First-principles data

Q: What does DFT-r2SCAN give for MnMoN2 (space group Pca2_1, No. 29)?
A: The density is 7.02 g cm⁻³, the energy relative to competing phases is 43 meV atom⁻¹ and the E_coh is 5.21 eV atom⁻¹.

Q: What does DFT-r2SCAN give for Mg2FeCoSi2 (space group Pmc21)?
A: The density is 4.27 g cm⁻³, the energy relative to competing phases is 82 meV atom⁻¹, the E_coh is 3.90 eV atom⁻¹ and the density of states at the Fermi energy is 0.37 per eV per atom.

Q: What does DFT-PBEsol give for CrMn2AlB4 (space group Pmmm, No. 47)?
A: The density is 5.78 g cm⁻³ and the density of states at the Fermi energy is 0.40 per eV per atom.

Q: What does DFT-r2SCAN give for Rb2BeF4 (space group Fddd)?
A: The density is 3.34 g cm⁻³, the energy relative to competing phases is 59 meV atom⁻¹ and the E_coh is 4.51 eV atom⁻¹.